Calculated properties

r²SCAN+rVV10 predicts that ordered Ba0.5Ca0.5Te [R-3m] has a conduction-band density of states effective mass of 0.96 m_e, a smallest principal value of the conduction-band effective mass tensor of 0.37 m_e, an effective electron mass m_n* in the direction of largest mass of 0.38 m_e, an interband spacing to the next-higher band at the electron band edge of 2.53 eV, a hole DOS mass of 0.57 m_e and a smallest principal effective mass of holes of 0.45 m_e.